First-principles data

Compound & Symmetry & Case & Method & Remark & Result \\
\hline
Al$_2$NiPtTi$_2$ & P-6m2 & - & MACE-MPA-0 (machine-learned potential) & - & V/N 14.7 A^3/atom \\
InAl2NAs2 & Cm & O substituting for N, 1 in 6 & r2SCAN+rVV10 & - & substitution energy E$_{sub}$ -2.69 eV \\
Sr$_6$Se$_2$TeS$_3$ & Cm & - & PBEsol & doubtful: it relaxed to a cell whose proportions differ from the given one's by over 8% & harmonic average of the effective mass of holes over crystal directions 0.473 mₑ; ΔE$_{mix}$ vs. P-3m1 Sr$_3$SeTe$_2$ and P-3m1 Sr$_3$SeS$_2$ 21.10 meV atom⁻¹ \\
ScNi2AsO6 & R3 & Ti substituting for Sc, 1 in 4 & HSE06 & - & calculated largest energy gap near the Fermi level 2.169 eV; calculated energy of the lowest unoccupied state relative to the highest occupied state 2.083 eV; M$_{tot}$ per cell 1 μB; maximum spin magnetic moment on a single atom 1.691 μB \\
Mg4IrCu3 & P4/mmm & neutral Cu-on-Ir antisite, 32-atom cell & r2SCAN & - & average outward displacement of the defect's nearest neighbors 0.008 Å; maximum host-atom displacement 0.065 Å \\
In$_8$N$_5$P$_3$ & Pm & neutral Cu in an interstitial position, supercell of 32 atoms & WC & - & density of states within about 0.4 eV of the Fermi energy 0.108 states/eV per atom \\
rock-salt ScN & Fm-3m & Y substituting for Sc, 1 in 27 & PET-OMat-S (machine-learned potential) & - & substitution energy E$_{sub}$ 0.87 eV \\
InK$_4$Br$_5$ & I4/m & - & r2SCAN & - & formation energy -1.83 eV atom⁻¹ \\
Zn$_5$Hg$_2$Te$_7$ & I-4m2 & neutral Te self-interstitial, pure-element reservoirs, 28-atom supercell & optB88-vdW & doubtful: it includes the strain energy of another functional's geometry & formation energy E$_f$ 1.77 eV \\
Cu$_7$Ni$_3$(0 1 0) surface & C2/m & thickness t = 3.5 Å & r2SCAN+rVV10 & - & WF 4.92 eV \\
Al$_4$Ag$_3$CuCo$_2$ & Amm2 & - & r2SCAN & - & formation energy 0.16 eV atom⁻¹ \\
MoV$_{10}$(0 0 1) surface & C2/m & thickness t = 11.2 Å & r2SCAN & - & density of states within about 0.2 eV of the Fermi energy 1.431 states/eV per atom \\